Computed values

crystal, case, functional, remark, result
bare (100)-oriented silicon surface with asymmetric dimers in a primitive (2×2) pattern, "Cl atom (bonded to Si of the surface) of the adsorbed product of the step SiCl3* → SiCl2* + Cl* (earlier: Si2Cl6 dissociates at its bond to SiCl3; SiCl3 = trichlorosilyl), coverage 0.85 per nm²", r²SCAN ΔSCF on r²SCAN+rVV10 geometries, "its lab check passed, but had no case like this; the product may have lower forms", "Cl 2p3/2 BE (vs. E_vac of the adsorbate-free surface, one-point calibration to experiment) 204.00 eV"
pristine anatase TiO2(101), "Cl atom (bonded to Ta; 2.4 Å above the adsorbate-free surface's top heavy atom; one of 2 alike) of intact adsorbed TaCl5, coverage 0.86 per nm²", PBEsol ΔSCF on r²SCAN+rVV10 geometries, "its lab check passed, but had no case like this", "Cl 2p3/2 BE (vs. E_vac of the adsorbate-free surface, one-point calibration to experiment) 204.18 eV"
(-111) face of monoclinic-phase HfO2 hydroxylated to 2.3 terminal and 2.3 bridging OH nm⁻² with 2.3 coadsorbed H2O nm⁻², "Cl atom (bonded to Hf of the surface; accepting an H bond from O; Cl-surface Hf 2.56 Å) of reacted Si2Cl6 (split into Cl4Si2 (on O) and 2 × Cl (on Hf)), coverage 0.76 per nm²", HSE06 ΔSCF on r²SCAN+rVV10 geometries, "its lab check passed, but had no case like this; other products may be lower", "Cl 2p3/2 BE (vs. E_vac of the adsorbate-free surface, one-point calibration to experiment) 202.61 eV"
pristine Co(0001), "Cl atom (bonded to Mo) of intact adsorbed MoOCl4, coverage 1.19 per nm²", PBEsol ΔSCF on r²SCAN+rVV10 geometries, "its lab check passed, but had no case like this; at best metastable, as a reacted form is lower; a charge-transfer final state, so the main line may lie higher", "binding energy of the Cl 2p3/2 photoemission line (zero at the Fermi level, calibrated using one measured line) 197.78 eV"